When HfGeN2 in C2/m is calculated with PET-OMat-S (machine-learned potential), the lowest optical phonon at the zone centre (negative if imaginary) is -158.6 cm⁻¹.

We ran PET-OMAD-S (machine-learned potential) on Sn3Ge3N8 in C2 and found that its lowest optical phonon at the zone centre (negative if imaginary) is 74.77 cm⁻¹.

We ran Stillinger-Weber (force field) on CdZnS2 in P-4m2 (-3% uniaxial strain along [100]) and found that its lowest optical phonon at the zone centre (negative if imaginary) is 131.0 cm⁻¹.

When HfTiN2 in P4/mmm (+3% biaxial strain in the (001) plane, other dimensions held) is calculated with GGA-PBEsol, the lowest optical phonon at the zone centre (negative if imaginary) is 187.6 cm⁻¹.

We ran GGA-PBEsol on rutile MgF2 in P42/mnm (-2.4% biaxial strain in the (001) plane) and found that its lowest optical phonon at the zone centre (negative if imaginary) is 60.27 cm⁻¹, its mean electronic relative permittivity is 2.052, its long-wavelength refractive index (mean over directions) is 1.432 and its birefringence (extraordinary less ordinary index) is 0.014. In the lab, unstrained MgF2 (P42/mnm) shows a refractive index of 1.39 (at 633 nm) and a size of the birefringence of 0.012 (single crystal, green light, optically positive). In the lab, unstrained MgF2 (rutile, P42/mnm) shows an electronic permittivity of 1.91.

When δ-TiN (-4.5% biaxial strain in the (001) plane) is calculated with MEAM (force field), the lowest optical phonon at the zone centre (negative if imaginary) is 320.9 cm⁻¹.

We ran PET-OMat-S (machine-learned potential) on Ir4PtNi2Al in R-3m and found that its lowest optical phonon at the zone centre (negative if imaginary) is 65.01 cm⁻¹.

When TiMoCoAl in Pmmm (+3% biaxial strain in the (010) plane, other dimensions held) is calculated with PET-OMat-S (machine-learned potential), the lowest optical phonon at the zone centre (negative if imaginary) is 97.44 cm⁻¹.